When ZrSiC2 (R3m, no. 160) (+2.25% uniaxial strain parallel to [0001]) is calculated with DFT-LDA, the strain-induced change in total energy is 6.579 meV/atom and the uniaxial stress (tension positive) is 7.321 GPa.
When ordered Hf0.25Zr0.25Ti0.5O2 (C222, no. 21) (biaxially strained by +1.5% in the (001) plane, cell otherwise fixed) is calculated with DFT (PBEsol), the strain-induced change in total energy is 6.432 meV/atom and the average in-plane stress (tensile positive) is 5.647 GPa.
We ran DFT (PBE) on ordered Cd0.6Zn0.4O (R-3m, no. 166) (+1% uniaxial strain parallel to [0001]) and found that its strain-induced change in total energy is 0.609 meV/atom and its uniaxial stress (tension positive) is 1.608 GPa.
When a 2D form of ordered SbOCl0.5Br0.5 (uniaxially strained in-plane by +4.8%, normal to a shortest lattice vector) is calculated with PET-OMat-S+D3(BJ) (machine-learned potential), the strain-induced change in total energy is 4.722 meV/atom and the uniaxial membrane stress (negative in compression) is 1.143 N/m.